{"formula": "Ca₂Mg₂Cu₃Zn₁₂", "sg": "R3̄m", "case": "(011̄5) slab", "xc": "r2SCAN meta-GGA", "specific surface energy [J m-2]": 1.08}
{"formula": "AlGeS", "sg": "R3̄m", "xc": "HSE06 with spin-orbit coupling where it matters, at 300 K", "electron density-of-states effective mass (HSE06) [m_e]": 1.89}
{"formula": "HfTiAlN", "sg": "P6₃mc", "xc": "DFT (PBEsol)", "enthalpy of formation [eV/atom]": -1.20}
{"formula": "NaAg₃Ni₂O₆", "sg": "R3̄c", "xc": "r2SCAN meta-GGA", "D_calc [g/cm^3]": 6.74, "energy above the convex hull of competing phases [meV atom⁻¹]": 10, "atomization energy per atom [eV/atom]": 3.81}
{"formula": "Ti₄SiN₃", "sg": "R3̄m", "xc": "isotropic Eliashberg theory in r²SCAN", "isotropic Eliashberg Tc (r2SCAN) [K]": 4.4}
{"formula": "SrBiFeTiO₆", "sg": "R3", "xc": "r²SCAN+U", "enthalpy of formation [eV/atom]": -2.48}
{"formula": "HgGeSe₃", "sg": "C222₁", "xc": "an optimally tuned hybrid (PBE-based)", "short-range HFX fraction αSR (tuned) [%]": 29.8, "spread of the WF selected for tuning [Å²]": 2.44}
{"formula": "Hf3Ti", "sg": "P63/mmc", "xc": "r2SCAN meta-GGA", "magnetic moment per atom [Bohr magnetons per atom]": 0.00}
{"formula": "ordered W₀.₅Mo₀.₅O₃", "sg": "Pm", "xc": "HSE06 hybrid DFT", "calculated Eg (direct) [eV]": 3.82, "calculated band gap with SOC [eV]": 2.83}
{"formula": "famatinite-type In₀.₂₅Ga₀.₇₅N", "xc": "r2SCAN meta-GGA", "atomic volume [Å³ per atom]": 12.3}
{"formula": "Cs₃B₇O₁₂", "sg": "R3m", "xc": "DFT (PBEsol)", "enthalpy of formation [eV/atom]": -2.27}
{"formula": "Si5C2N4", "sg": "Cm", "xc": "HSE06 hybrid DFT", "magnetic moment per atom [Bohr magnetons per atom]": 0.00}
{"formula": "Na2PbNiO4", "sg": "I212121", "case": "temperature: 300", "xc": "Boltzmann equation in r²SCAN+U", "mean relative phonon linewidth at 300 K (r2SCAN+U) [%]": 2.3}
{"formula": "(OF₂)(CF₄)", "sg": "P2₁", "xc": "the Bethe-Salpeter equation for an X-ray absorption spectrum (on r²SCAN's bands)", "X-ray absorption cross section at the first maximum of the oxygen K edge from the Bethe–Salpeter equation [Mb]": 10.6}
{"formula": "Sc₂Ti₂MoIn", "sg": "P4/mmm", "xc": "DFT (PBEsol)", "incompressibility [GPa]": 98}
{"formula": "Na2LiP7", "sg": "P-1", "xc": "HSE06 hybrid DFT", "calculated band-gap energy [eV]": 2.79}